Simulation summary

Sn<sub>2</sub>PbSi [I-42d, No. 122] by DFT (LDA) -> elastic modulus C<sub>33</sub> 79.56 GPa, elastic modulus C<sub>44</sub> 38.77 GPa, highest Gamma-point phonon wavenumber of the calculated cell 335.4 cm⁻¹, Poisson's ratio from the Hill-averaged bulk and shear moduli 0.247, polycrystalline P-wave velocity 3.740 km/s, shear sound speed (polycrystalline) 2.168 km/s
YZr<sub>2</sub>Al<sub>6</sub> [P6/mmm, No. 191] by DFT-HSE06 -> elastic modulus C<sub>33</sub> 170.3 GPa, elastic modulus C<sub>44</sub> 92.96 GPa, Poisson's ratio from the Hill-averaged bulk and shear moduli 0.188, polycrystalline P-wave velocity 7.028 km/s, shear sound speed (polycrystalline) 4.358 km/s, elastic Debye temperature θ<sub>D</sub> 538.7 K
Ti<sub>5</sub>ZnAl<sub>4</sub> [P4/mmm, No. 123] by DFT-PBEsol -> elastic modulus C<sub>33</sub> 167.0 GPa, elastic modulus C<sub>44</sub> 115.9 GPa, Poisson's ratio from the Hill-averaged bulk and shear moduli 0.276, polycrystalline P-wave velocity 6.838 km/s, shear sound speed (polycrystalline) 3.805 km/s, elastic Debye temperature θ<sub>D</sub> 505.1 K
Ti<sub>6</sub>Ga<sub>2</sub>As [P-62m, No. 189] by DFT-PBEsol -> elastic modulus C<sub>33</sub> 189.4 GPa, elastic modulus C<sub>44</sub> 89.00 GPa, Poisson's ratio from the Hill-averaged bulk and shear moduli 0.270, polycrystalline P-wave velocity 6.375 km/s, shear sound speed (polycrystalline) 3.579 km/s, elastic Debye temperature θ<sub>D</sub> 471.1 K
Al2NP [P-4m2] by vdW-DF3-opt2 -> elastic modulus C<sub>33</sub> 145.0 GPa, elastic modulus C<sub>44</sub> 75.89 GPa, Poisson's ratio from the Hill-averaged bulk and shear moduli 0.279, estimated Vickers hardness (empirical correlation) 9.680 GPa, polycrystalline P-wave velocity 8.702 km/s, shear sound speed (polycrystalline) 4.814 km/s
MoTi<sub>3</sub>C<sub>4</sub> [I4/mmm, No. 139] by DFT-PBEsol -> elastic modulus C<sub>33</sub> 633.7 GPa, elastic modulus C<sub>44</sub> 193.0 GPa, Poisson's ratio from the Hill-averaged bulk and shear moduli 0.206, polycrystalline P-wave velocity 9.852 km/s, shear sound speed (polycrystalline) 5.994 km/s, elastic Debye temperature θ<sub>D</sub> 918.5 K
LiCaYF6 [P3] by DFT-HSE06 -> elastic modulus C<sub>33</sub> 161.1 GPa, elastic modulus C<sub>44</sub> 54.36 GPa, Poisson's ratio from the Hill-averaged bulk and shear moduli 0.290, polycrystalline P-wave velocity 5.776 km/s, shear sound speed (polycrystalline) 3.144 km/s, elastic Debye temperature θ<sub>D</sub> 461.8 K
Lu<sub>2</sub>PbCl<sub>2</sub> [R-3m, No. 166] by rVV10 -> elastic modulus C<sub>33</sub> 34.67 GPa, elastic modulus C<sub>44</sub> 13.97 GPa, Poisson's ratio from the Hill-averaged bulk and shear moduli 0.286
HfZr<sub>3</sub>Pd<sub>2</sub> [P4mm, No. 99] by DFT-PBEsol -> elastic modulus C<sub>33</sub> 161.7 GPa, elastic modulus C<sub>44</sub> 71.28 GPa, Poisson's ratio from the Hill-averaged bulk and shear moduli 0.331, polycrystalline P-wave velocity 4.673 km/s, shear sound speed (polycrystalline) 2.350 km/s, elastic Debye temperature θ<sub>D</sub> 292.7 K
Ca<sub>2</sub>Rh<sub>3</sub>Zn [R-3m, No. 166] by DFT-PBEsol -> elastic modulus C<sub>33</sub> 196.7 GPa, elastic modulus C<sub>44</sub> 38.52 GPa, directionally averaged bare plasma frequency 3.262 eV, Drude plasma frequency for light polarized in the basal plane 3.688 eV, ω<sub>p</sub> ∥ c 2.172 eV, direction-averaged resistivity scaling figure of merit (ρ<sub>0λ</sub>) 17.62 10⁻¹⁶ Ω m²
InAl<sub>3</sub>P<sub>3</sub>Bi [P3m1, No. 156] by DFT-HSE06 -> elastic modulus C<sub>33</sub> 147.4 GPa, elastic modulus C<sub>44</sub> 30.12 GPa, Poisson's ratio from the Hill-averaged bulk and shear moduli 0.273, polycrystalline P-wave velocity 5.319 km/s, shear sound speed (polycrystalline) 2.974 km/s, elastic Debye temperature θ<sub>D</sub> 340.3 K
NbMo2SiC4 [P3m1] by DFT-PBEsol -> elastic modulus C<sub>33</sub> 292.4 GPa, elastic modulus C<sub>44</sub> 99.40 GPa, Poisson's ratio from the Hill-averaged bulk and shear moduli 0.359, polycrystalline P-wave velocity 7.084 km/s, shear sound speed (polycrystalline) 3.325 km/s, elastic Debye temperature θ<sub>D</sub> 485.9 K
Ba<sub>2</sub>Mg<sub>2</sub>P<sub>2</sub>O [I4/mmm, No. 139] by DFT-PBEsol -> elastic modulus C<sub>33</sub> 64.85 GPa, elastic modulus C<sub>44</sub> 21.91 GPa, Poisson's ratio from the Hill-averaged bulk and shear moduli 0.207, polycrystalline P-wave velocity 4.582 km/s, shear sound speed (polycrystalline) 2.784 km/s, elastic Debye temperature θ<sub>D</sub> 327.2 K
KAg<sub>2</sub>Cu<sub>3</sub>P<sub>2</sub> [R-3m, No. 166] by DFT-PBEsol -> elastic modulus C<sub>33</sub> 19.16 GPa, elastic modulus C<sub>44</sub> 25.38 GPa, Poisson's ratio from the Hill-averaged bulk and shear moduli 0.230, polycrystalline P-wave velocity 3.272 km/s, shear sound speed (polycrystalline) 1.939 km/s, elastic Debye temperature θ<sub>D</sub> 243.1 K
Zr2Ta2Cu [I4/mmm] by DFT-PBEsol -> elastic modulus C<sub>33</sub> 157.4 GPa, elastic modulus C<sub>44</sub> 62.74 GPa, directionally averaged bare plasma frequency 4.763 eV, Drude plasma frequency for light polarized in the basal plane 5.216 eV, ω<sub>p</sub> ∥ c 3.693 eV, direction-averaged resistivity scaling figure of merit (ρ<sub>0λ</sub>) 8.982 10⁻¹⁶ Ω m²
LaCu<sub>2</sub>Al<sub>3</sub> [P6/mmm, No. 191] by DFT-PBEsol -> elastic modulus C<sub>33</sub> 183.2 GPa, elastic modulus C<sub>44</sub> 77.43 GPa, Poisson's ratio from the Hill-averaged bulk and shear moduli 0.248, polycrystalline P-wave velocity 5.680 km/s, shear sound speed (polycrystalline) 3.286 km/s, elastic Debye temperature θ<sub>D</sub> 420.0 K